DFT results

When the F self-interstitial in cubic CaF2 [Fm-3m] (lowest-energy configuration for each charge state) is calculated with DD-r²SCAN (remark: not checked against measurements), the relaxation volume in charge state 0 is 6.0 Å³.
When an Ag interstitial defect in cubic C [Fd-3m] (lowest-energy structure on the migration pathway) is calculated with GGA-PBEsol (remark: the same calculation in r2SCAN missed its lab check), the relaxation volume (charge state +1, electron reservoir at the VBM) is 23.6 Å³ and the ΔV_rel (q = +1, EF = EC) is 24.4 Å³.
When a Mn atom occupying a Ta lattice site in rock-salt TaC [Fm-3m] is calculated with r²SCAN (remark: not checked against measurements), the Ω_rel is -1.0 Å³, the on-site magnetic moment of the solute is 3.7 μB, the change in total magnetic moment due to the defect is 3.9 μB, the rate of change of formation energy with (001) in-plane biaxial tensile strain is 33 meV/% and the slope of defect formation energy vs. axial tensile strain, uniaxial stress in the [100] direction is 14 meV/%.
We ran DD-r²SCAN on the O self-interstitial in α-Al2O3 (lowest-energy configuration for each charge state) (remark: not checked against measurements) and found that its relaxation volume (charge state +1, electron reservoir at the VBM) is 9.8 Å³ and its ΔV_rel (q = +1, EF = EC) is 17.8 Å³.